DFT results

At the GGA-PBE level, Au₄In₇Bi [#38] shows a density of states within about 0.4 eV of the Fermi energy of 0.350 states/eV per atom.